Calculated properties

At the r2SCAN level, CaScPd (space group P4/nmm, No. 129) shows an electron occupation of the 3d subshell per scandium atom of 1.8, an E<sub>F</sub>-referenced center of mass of the occupied Sc 3d partial DOS of -1.94 eV, an electron occupation of the 4d subshell per palladium atom of 9.4 and an E<sub>F</sub>-referenced center of mass of the occupied Pd 4d partial DOS of -3.58 eV. According to HSE06, ZnGa<sub>2</sub>S<sub>4</sub> (space group I-42m, No. 121) has a calculated minimum direct band gap of 3.13 eV and a calculated SOC-corrected band gap of 3.10 eV. At the r2SCAN level, LaYMg<sub>2</sub>Ag<sub>4</sub> (space group R-3m, No. 166) shows a DOS at the Fermi level of 0.75 per eV per atom. According to r2SCAN, YAuAs<sub>2</sub> (space group Cmce, No. 64) has a DOS at the Fermi level of 0.15 per eV per atom.